DFT results

- Cu3O2(BO3) [P21/c, #14]: Boltzmann equation in r2SCAN+U off-diagonal share of the phonon thermal conductivity at room temperature in an r2SCAN+U BTE calculation 12.18 %, mean phonon Γ/ω (r2SCAN+U, 300 K) 1.6 %
- (1 1 2) β-tantalum oxynitride surface [P21/c, #14]: r2SCAN+rVV10 E_surf 2.00 J m-2
- InGa2AlO6 [Pna21, #33]: an independent-particle absorption spectrum (r2SCAN, shifted to HSE06's gap) computed absorption onset relative to the band gap 0.11 eV, refractive-index anisotropy at 589 nm 0.008, index of refraction n for 589 nm light 1.88
- AlSiO3 [P-31m]: r2SCAN+rVV10 computed volume deformation potential aV of the bandgap -3.42 eV, pressure derivative of the band gap 20.6 meV per GPa, computed hydrostatic deformation potential of the lowest direct gap (dE_g^dir/dlnV) -3.19 eV
- Ag2HgSiS4 [I-42m, #121]: DFT-HSE06 magnetization M 0.00 μB/atom
- Mg(BF4)F [C2/c]: DFT-r2SCAN formation energy per atom -3.40 eV atom⁻¹
- Sr2ScSbO6 [P21/c, #14]: DFT-HSE06 BTE-calculated a-axis lattice thermal conductivity κL at room temperature at the HSE06 level 3.53 W/(m K), bb component of the lattice thermal conductivity tensor at room temperature (BTE with HSE06 force constants) 3.83 W/(m K), HSE06 lattice thermal conductivity κ_lat in the c direction at room temperature from the phonon Boltzmann equation 3.52 W/(m K), cutoff MFP giving half of the total lattice thermal conductivity at room temperature by the BTE with the HSE06 hybrid functional 24.0 nm, Tr(κL)/3 of the isotope-pure crystal at room temperature from the phonon Boltzmann equation with HSE06 3.64 W/(m K), four-phonon scattering fraction for heat-carrying phonons at room temperature (BTE, HSE06) 12.2 %
- Nb2Co [I4/mcm], (321) surface, no spin: DFT-r2SCAN E_vac − EF 4.09 eV
- Hg8Bi [I4/mmm, #139]: r2SCAN+rVV10 width of the photon-energy interval showing hyperbolic behaviour 0.00 eV, C*ab 3, lightness in CIE L*a*b* colour space 86, CIELAB red–green component 3, b* -1, smallest principal value of ħω_p 4.67 eV
- ternary skutterudite Ge3Ir2Se3: r2SCAN+rVV10 magnetization M 0.00 μB/atom
- Cd5SeS4 [P21, #4], carriers: electrons: DFT-HSE06 smallest vertical energy difference, up to 5 eV, between the electron band and the next band near the conduction band edge in HSE06 1.54 eV
- LiNbO3-type ZnTiO3 [R3c]: DFT-r2SCAN κL along a at room temperature (BTE, r2SCAN) 5.18 W/(m K), κ_lat,b (300 K, BTE, r2SCAN) 5.18 W/(m K), r2SCAN BTE lattice thermal conductivity along c at room temperature 5.68 W/(m K), phonon mean-free-path at a normalised accumulated thermal conductivity of 0.5 at room temperature (Peierls–Boltzmann equation, r²SCAN) 34.7 nm, κL (avg., isotopically pure, 300 K, r2SCAN-BTE) 5.39 W/(m K), relative weight of four-phonon processes in the scattering of heat-conducting phonons at room temperature (r2SCAN Boltzmann transport) 10.9 %
- ZnBe3Se4 [P-43m], temperature: 300: DFT-PBEsol largest eigenvalue of the κl tensor at room temperature (Peierls–Boltzmann equation, DFT-PBEsol) 29.21 W/(m K), directionally averaged isotopically pure lattice thermal conductivity κ_lat at room temperature from the Boltzmann transport equation with the PBEsol functional 33.62 W/(m K), PBEsol-BTE ratio of four-phonon to total scattering for heat-transporting modes at room temperature 7.4 %, Λ50 (PBEsol phonon BTE, 300 K) 165.2 nm, κ_lat (a axis, 300 K, PBEsol BTE) 29.21 W/(m K), κL along b at room temperature (BTE, PBEsol) 29.21 W/(m K)
- Mn4Co5Ga [P4/mmm, #123]: r2SCAN, with independent particles Im(ñ) of the film at 365 nm 3.44, film n at 365 nm 2.85
- Mg3MnNi8 [R3m, #160]: DFT-r2SCAN modulus of rigidity 73 GPa, Young's modulus 187 GPa
- Ga3O3N [R-3m], (02-21) surface: DFT-r2SCAN E_surf 1.66 J m-2
- Ba2Ca(BO3)2 [C2/m, #12]: DFT-HSE06 computed bandgap 5.90 eV
- Ga2Ge2O7 [C2/c, #15]: DFT-r2SCAN theoretical density 4.98 g/cm3, signed distance to the hull of all other phases (positive above) 36 meV per atom, cohesive energy per atom 4.93 eV atom⁻¹
- Ba6ZrO8 [Fm-3m, #225]: DFT-HSE06 computed bandgap 4.00 eV
- D022 NbGa3: r2SCAN with the coupling to phonons electronic heat capacity coefficient γel (r2SCAN functional) 1.69 mJ/(mol K²)
- In4Se3S [P63mc, #186]: r2SCAN+rVV10 κL along a at room temperature (BTE, r2SCAN) 11.09 W/(m K), κ_lat,b (300 K, BTE, r2SCAN) 11.09 W/(m K), r2SCAN BTE lattice thermal conductivity along c at room temperature 0.85 W/(m K), phonon mean-free-path at a normalised accumulated thermal conductivity of 0.5 at room temperature (Peierls–Boltzmann equation, r²SCAN) 79.9 nm, κL (avg., isotopically pure, 300 K, r2SCAN-BTE) 7.82 W/(m K), relative weight of four-phonon processes in the scattering of heat-conducting phonons at room temperature (r2SCAN Boltzmann transport) 15.0 %
- Ba8Mn8O21 [Pm, #6]: r2SCAN+U cell volume per atom 14.2 Å³/atom
- (1 1 1) Ga2SnTe surface [I-42d, #122]: DFT-r2SCAN E_surf 0.57 J m-2
- Pd4Cu5Sb [P-1, #2]: r2SCAN, from the Fermi surface mean intraband plasma frequency 4.86 eV
- Ba2YGaTe5 [Cmc21, #36]: DFT-r2SCAN theoretical density 5.44 g/cm3, signed distance to the hull of all other phases (positive above) 7 meV per atom, cohesive energy per atom 4.04 eV atom⁻¹
- yuanjiangite (AuSn): Eliashberg theory (on r2SCAN's linear response, with PBEsol's spin-orbit correction) Sommerfeld constant from r2SCAN with any spin-orbit coupling correction included 2.40 mJ/(mol K²), anisotropic Eliashberg Tc with the r2SCAN functional (incl. SOC correction, if any) 0.9 K, dimensionless e-ph coupling constant 0.549, r2SCAN superconducting transition temperature from isotropic Eliashberg theory including any spin-orbit correction 0.8 K, intrinsic London penetration depth from r²SCAN, with any correction for spin-orbit coupling 34 nm, r2SCAN superconducting coherence length in the clean limit, including any spin-orbit correction 1335 nm
- (2 1 2) MgSn surface [P4/mmm, #123]: DFT-r2SCAN E_surf 0.50 J m-2
- zinc silicate phase II: DFT-r2SCAN formation energy per atom -2.24 eV atom⁻¹; vs measured: Zn2SiO4 (willemite, R-3): formation enthalpy -1636.5 kJ/mol, or -2.423 eV/atom (298 K)
- Co3GaGe2 [P6/mmm, #191]: DFT-r2SCAN incompressibility 145 GPa
- CuCd2GaTe4 [I-4]: HISS computed electronic band gap at the HISS level 1.66 eV, computed smallest vertical gap relative to the band gap Eg, both from HISS 0.00 eV
- RbSmSe4 [P4/nbm, #125]: DFT-HSE06 (remark: 4f levels left out) computed min. direct gap 2.11 eV
- Ag2Se (silver selenide) [Pnma, #62], (2 1 0) surface: r2SCAN+rVV10 E_surf 0.62 J m-2